Simulation summary

r2SCAN+rVV10 gives WF6 adsorbed on the clean Ti(0001) surface (coverage 0.84 per nm², intact) (remark: partly dissociated, with a bond stretched by over 18%; the slab's magnetism is unchecked; the slab's magnetism is probably much exaggerated; at best metastable, as a reacted form is lower in r2SCAN+rVV10) a work function change on adsorption of 0.64 eV and a magnitude of the adsorbate's Hirshfeld spin moment of 2.26 μB.

rev-vdW-DF2 gives Ti(N(CH3)2)4 adsorbed on Si-terminated C54-TiSi2(111) precovered with 17.6 Ti per nm² (1.82 nm² cell) (remark: the program warned about an electronic state) a work function change on adsorption of -0.53 eV and a highest harmonic wavenumber of the adsorbate of 3048 cm-1.

rev-vdW-DF2 gives Al(C2H5)(hfac) adsorbed on Al-terminated θ-CuAl2(001) (hfac: hexafluoroacetylacetonate) a work function change on adsorption (one adsorbate per 1.83 nm²) of 0.26 eV and a highest harmonic wavenumber of the adsorbate of 3092 cm-1.

rev-vdW-DF2 gives atomic H adsorbed on Al/Sc-terminated Al3Sc(111) precovered with 14.6 N per nm² (1.16 nm² cell) (remark: the surface itself rearranges; the layer rearranges into a lower form than its reference; may include a further rebuilding of the surface) a work function change on adsorption of -0.15 eV and a highest harmonic wavenumber of the adsorbate of 1235 cm-1.